Calculated properties

cubic iridium (No. 225), cleavage along a (111) plane doped with Os at Ir sites, osmium sheet concentration 3.91/nm², equivalent to 1 in every 4 primitive planar cells, neutral supercell, split at an interlayer distance of 2.22 Å
functional: r2SCAN+rVV10 on r2SCAN geometries
remark: not checked against measurements
change in rigid work of separation per Os atom relative to the pure crystal: 0.36 eV
ideal cleavage strength (rigid separation, estimated at the opening where the r2SCAN stress peaks): 46.9 GPa
estimated change in peak cohesive stress (σ_max − σ_max,pure)/σ_max,pure at the r2SCAN peak-traction opening: 4.1 %